Crystal & Symmetry & System & Method & Frequency below which heat is carried (50%) [cm-1] & Frequency below which heat is carried (90%) [cm-1] \\
\hline
CuZn2AlSe4 & I-42m & at 300 K & DFT-r2SCAN & 38 & 77 \\